crystal  case  method  remark  result
a C dangling bond (backed by three Si) near the interface of SiO2 on 4H-SiC(1-100)  0.2 Å into the 4H-SiC from interface 1, total charge 0, reaction: C• + H2 → C-H + H  r2SCAN meta-GGA  one path at one site in one model; the same calculation in HSE06 missed its lab check  forward barrier 0.51 eV; reverse barrier 0.39 eV; reaction energy (final less initial state) 0.12 eV
dangling bond of Si3≡Si• type near the Si(001)/SiO2 interface  0.7 Å into the Si from interface 2, total charge +1, reaction: Si-H + H on an anion → bare Si + H2  HSE06 hybrid DFT  one path at one site in one model; an end point may not be fully relaxed; the reactants have a lower arrangement; this method missed its lab check  forward barrier 0.39 eV; reaction energy (final less initial state) 0.08 eV
host Si-O bond close to the interface of an amorphous SiO2 film on amorphous InGaZnO4  0.4 Å into the amorphous InGaZnO4 from interface 1, total charge 0, reaction: among the atoms of Si-O + a free H atom, a step that breaks In-O, In-O and Zn-O and forms In-O, Zn-O, Zn-O and O-H  r2SCAN meta-GGA  one path at one site in one model; a more direct path may be much lower; not checked against measurements  forward barrier 0.24 eV
vacant O site near the interface of SiO2 on the (001) surface of Si0.75Ge0.25 strained to Si  0.1 Å into the amorphous SiO2 from interface 1, total charge 0, reaction: Si-Si + H2O → Si-OH + H-Si  r2SCAN+rVV10  one path at one site in one model; not checked against measurements  forward barrier 1.55 eV; reverse barrier 2.65 eV; reaction energy (final less initial state) -1.10 eV